Compound	System	Theory	Remark	Initial-state ΔBE(O 1s) vs. the O mean in the defect-free film [eV]	Initial-state oxygen 1s core-electron binding energy minus that of the same atom without the defect [eV]
amorphous InGaZnO4 (cooled at 270 K/ps)	O atom (bonded to 1 In, 1 Ga and 1 Zn; 2.39 Å from the defect) at interstitial H (charge -1; as H on metal; nearest metals Ga at 1.7 Å, Ga at 1.8 Å, Ga at 2.5 Å, In at 2.8 Å and Ga at 3.2 Å)	DFT (r2SCAN)	not checked against measurements; a learned potential made the glass; usually not the lowest form at this charge; includes a lasting rearrangement of the glass; without the cell's charged background, about 0.2 eV higher per unit of positive charge; with the core hole its sign may differ	-1.03	-0.62